First-principles data

According to PBE, AlMnSi in P4mm has a mean atomic volume of 12.3 Å³/atom. At the HSEsol level, Cl6CuK2Rh in P4/mnc shows a mean atomic volume of 22.1 Å³/atom. At the PBE level, KNpO6P in P4/nmm shows a mean atomic volume of 18.9 Å³/atom. According to HSE06, Ac2RaS4 in Pnma has a mean atomic volume of 30.8 Å³/atom.